DFT results

Calculations on Ce4NiSb4 in P-43m, no. 215 with r2SCAN yield a formation energy per atom of -1.23 eV per atom.
Calculations on Ru2AlSi2 in P-3m1, no. 164 with r2SCAN yield a ρ_calc of 6.63 g/cm^3, a signed distance to the hull of all other phases (positive above) of 267 meV per atom, a cohesive energy of 5.54 eV per atom and a density of states at the Fermi level of 0.56 per eV per atom.
Calculations on hexagonal vanadium disilicide(11-20) surface with r2SCAN yield a surface energy per unit area of 2.22 J m-2.
Calculations on PtAl3(021) surface in Cmcm, no. 63 with r2SCAN yield a surface energy per unit area of 1.15 J m-2.
With r2SCAN, we obtain for Pt3Cu4Be16Ge in P-43m, no. 215 a rigidity modulus of 130 GPa and a tensile modulus of 308 GPa.
Calculations on LaNi2Si2 in I4/mmm, no. 139 with r2SCAN yield a ρ_calc of 6.37 g/cm^3, a signed distance to the hull of all other phases (positive above) of -9 meV per atom, a cohesive energy of 5.29 eV per atom and a density of states at the Fermi level of 0.71 per eV per atom.
Calculations on Sc2PbC MAX phase(10-12) surface with r2SCAN yield a work function of 2.95 eV.
With r2SCAN, we obtain for Ca4NiSn8P8 in R-3m, no. 166 a ρ_calc of 4.75 g/cm^3, a signed distance to the hull of all other phases (positive above) of 80 meV per atom, a cohesive energy of 3.67 eV per atom and a density of states at the Fermi level of 0.08 per eV per atom.
Calculations on Cu3GaAl10O18 in P1, no. 1 with r2SCAN (remark: or more) yield a maximum eigenvalue of the hole effective-mass tensor of 50 m₀.
With the study of a defect (r²SCAN+rVV10, along one configuration coordinate), we obtain for a P atom occupying a S lattice site in Zn3BeS4 in Pmn2_1, no. 31 an acceptor emission bandwidth at RT of 0.36 eV and a total Huang-Rhys (HR) factor of the defect centre of 10.1.
Calculations on SmCoAl in Pnma, no. 62 with r2SCAN (remark: 4f moments left out) yield a magnetic moment of 0.00 μB/atom.
Calculations on Ni6GeO8 in Fm-3m with r²SCAN+U yield a formation energy per atom of -1.39 eV per atom.